With DFT (r2SCAN), we obtain for magnesium palladium oxide (MgPdO₃) (R3c, rhombohedral) a 1D u_rms(Mg) at 0 K of 0.048 angstrom, a 1D u_rms(Pd) at 0 K of 0.028 angstrom and a 1D u_rms(O) at 0 K of 0.051 angstrom.
With r2SCAN+rVV10, we obtain for Ba2Ca2BiSbO (I4mm) a 1D u_rms(Ba) at 0 K of 0.040 angstrom, a 1D u_rms(Ca) at 0 K of 0.052 angstrom, a 1D u_rms(Bi) at 0 K of 0.035 angstrom, a 1D u_rms(Sb) at 0 K of 0.039 angstrom and a 1D u_rms(O) at 0 K of 0.067 angstrom.
Calculations on gold iridium sulfide (AuIrS₂) (P6₃/mmc, hexagonal) with DFT (r2SCAN) yield a 1D u_rms(Au) at 0 K of 0.038 angstrom, a 1D u_rms(Ir) at 0 K of 0.025 angstrom and a 1D u_rms(S) at 0 K of 0.041 angstrom.
With r2SCAN+U, we obtain for Mg2FeAsO6 (R3) a 1D u_rms(Mg) at 0 K of 0.048 angstrom, a 1D u_rms(Fe) at 0 K of 0.038 angstrom, a 1D u_rms(As) at 0 K of 0.031 angstrom and a 1D u_rms(O) at 0 K of 0.051 angstrom.
With DFT (r2SCAN), we obtain for zirconium titanium nitride (ZrTi₃N) (Pm3̄m, cubic) a 1D u_rms(Zr) at 0 K of 0.036 angstrom, a 1D u_rms(Ti) at 0 K of 0.044 angstrom and a 1D u_rms(N) at 0 K of 0.053 angstrom.
Calculations on cobalt aluminum oxide (Co₂AlO₄) (Imma, orthorhombic) with r2SCAN+U yield a 1D u_rms(Co) at 0 K of 0.035 angstrom, a 1D u_rms(Al) at 0 K of 0.042 angstrom and a 1D u_rms(O) at 0 K of 0.048 angstrom.
With DFT (r2SCAN), we obtain for chalcopyrite NaPN2 (I-42d) a 1D u_rms(Na) at 0 K of 0.063 angstrom, a 1D u_rms(P) at 0 K of 0.037 angstrom and a 1D u_rms(N) at 0 K of 0.052 angstrom.
Calculations on bismuth magnesium oxide (Bi₂Mg₄O₉) (P3̄c1, trigonal) with DFT (r2SCAN) yield a 1D u_rms(Bi) at 0 K of 0.027 angstrom, a 1D u_rms(Mg) at 0 K of 0.050 angstrom and a 1D u_rms(O) at 0 K of 0.054 angstrom.
Calculations on CaVF5 (C2/c) with r2SCAN+U yield a 1D u_rms(Ca) at 0 K of 0.047 angstrom, a 1D u_rms(V) at 0 K of 0.039 angstrom and a 1D u_rms(F) at 0 K of 0.070 angstrom.
With DFT (r2SCAN), we obtain for calcium magnesium gallium nitride (CaMg₂Ga₂N₄) (Cm, monoclinic) a 1D u_rms(Ca) at 0 K of 0.051 angstrom, a 1D u_rms(Mg) at 0 K of 0.049 angstrom, a 1D u_rms(Ga) at 0 K of 0.036 angstrom and a 1D u_rms(N) at 0 K of 0.054 angstrom.
Calculations on barium calcium molybdenum oxide (Ba₃CaMo₂O₉) (C2, monoclinic) with r2SCAN+U yield a 1D u_rms(Ba) at 0 K of 0.038 angstrom, a 1D u_rms(Ca) at 0 K of 0.042 angstrom, a 1D u_rms(Mo) at 0 K of 0.031 angstrom and a 1D u_rms(O) at 0 K of 0.063 angstrom.
With DFT (r2SCAN), we obtain for lanthanum copper sulfide (LaCu₃S₃) (R3̄, rhombohedral) a 1D u_rms(La) at 0 K of 0.035 angstrom, a 1D u_rms(Cu) at 0 K of 0.054 angstrom and a 1D u_rms(S) at 0 K of 0.050 angstrom.
With DFT (r2SCAN), we obtain for K2ReH9 (P-62m) a 1D u_rms(K) at 0 K of 0.068 angstrom, a 1D u_rms(Re) at 0 K of 0.040 angstrom and a 1D u_rms(H) at 0 K of 0.150 angstrom.
Calculations on NaReO₄ (sodium perrhenate) (I4₁/a, tetragonal) with DFT (r2SCAN) yield a 1D u_rms(Na) at 0 K of 0.075 angstrom, a 1D u_rms(Re) at 0 K of 0.035 angstrom and a 1D u_rms(O) at 0 K of 0.065 angstrom.
With DFT (r2SCAN), we obtain for ordered Mg₀.₅Zn₀.₅Ag (Fm3̄m, cubic) a 1D u_rms(Mg) at 0 K of 0.061 angstrom, a 1D u_rms(Ag) at 0 K of 0.046 angstrom and a 1D u_rms(Zn) at 0 K of 0.049 angstrom.
Calculations on lead palladium bromide (Pb₂PdBr₆) (P2₁/c, monoclinic) with r2SCAN+rVV10 yield a 1D u_rms(Pb) at 0 K of 0.044 angstrom, a 1D u_rms(Pd) at 0 K of 0.042 angstrom and a 1D u_rms(Br) at 0 K of 0.052 angstrom.
With DFT (r2SCAN), we obtain for SrLa2HfO6 (R3) a 1D u_rms(Sr) at 0 K of 0.039 angstrom, a 1D u_rms(La) at 0 K of 0.034 angstrom, a 1D u_rms(Hf) at 0 K of 0.029 angstrom and a 1D u_rms(O) at 0 K of 0.060 angstrom.
Calculations on Sm2Zr2O7 (Fd-3m) with DFT (r2SCAN) yield a 1D u_rms(Sm) at 0 K of 0.036 angstrom, a 1D u_rms(Zr) at 0 K of 0.033 angstrom and a 1D u_rms(O) at 0 K of 0.057 angstrom.
With DFT (r2SCAN), we obtain for low-cristobalite gallium phosphate a 1D u_rms(Ga) at 0 K of 0.042 angstrom, a 1D u_rms(P) at 0 K of 0.043 angstrom and a 1D u_rms(O) at 0 K of 0.064 angstrom.
With r2SCAN+U, we obtain for calcium vanadium oxide (Ca₂VO₃) (P3̄m1, trigonal) a 1D u_rms(Ca) at 0 K of 0.043 angstrom, a 1D u_rms(V) at 0 K of 0.039 angstrom and a 1D u_rms(O) at 0 K of 0.054 angstrom.
Calculations on zinc beryllium oxide (Zn₂BeO₃) (Imm2, orthorhombic) with DFT (r2SCAN) yield a 1D u_rms(Zn) at 0 K of 0.041 angstrom, a 1D u_rms(Be) at 0 K of 0.060 angstrom and a 1D u_rms(O) at 0 K of 0.051 angstrom.
With r2SCAN+rVV10, we obtain for bismuth aluminum bromide (BiAlBr₆) (P1̄, triclinic) a 1D u_rms(Bi) at 0 K of 0.041 angstrom, a 1D u_rms(Al) at 0 K of 0.057 angstrom and a 1D u_rms(Br) at 0 K of 0.056 angstrom.
Calculations on hafnium germanide (Hf₅Ge₄) (Pnma, orthorhombic) with DFT (r2SCAN) yield a 1D u_rms(Hf) at 0 K of 0.030 angstrom and a 1D u_rms(Ge) at 0 K of 0.037 angstrom.
Calculations on Ba(NH₃)(BH₄)₂ (Pnma, orthorhombic) with DFT (r2SCAN) yield a 1D u_rms(Ba) at 0 K of 0.045 angstrom, a 1D u_rms(B) at 0 K of 0.082 angstrom, a 1D u_rms(N) at 0 K of 0.088 angstrom and a 1D u_rms(H) at 0 K of 0.172 angstrom.